tetragonal RuV (space group P4/mmm, no. 123) by PBEsol (remark: without LO-TO splitting) => ω_max(Γ) 85 1/cm
SbGaSO6 (space group P312) by PBEsol (remark: without LO-TO splitting) => ω_max(Γ) 708 1/cm
trigonal BeSrPH (space group P3m1, no. 156) by PBEsol (remark: without LO-TO splitting) => ω_max(Γ) 1418 1/cm
tetragonal HfScMg (space group P4/nmm, no. 129) by PBEsol (remark: without LO-TO splitting) => ω_max(Γ) 249 1/cm
rhombohedral ordered Cd0.8Hg0.2Se (space group R3m, no. 160), at a pressure of 2 GPa by PBEsol (remark: without LO-TO splitting) => ω_max(Γ) 203 1/cm
tetragonal Rh3Sc2Ca (space group P4/mmm, no. 123) by HSE12s (remark: without LO-TO splitting) => ω_max(Γ) 292 1/cm
orthorhombic Cu3SrBaO5 (space group Amm2, no. 38), under biaxial strain of -3% in the (001) plane, other dimensions fixed by MACE-MPA-0 (machine-learned potential) (remark: without LO-TO splitting) => ω_max(Γ) 566 1/cm
AcSCl (space group F-43m), +1% biaxial strain in the (111) plane, other dimensions held by PET-OMat-S (machine-learned potential) (remark: without LO-TO splitting) => ω_max(Γ) 203 1/cm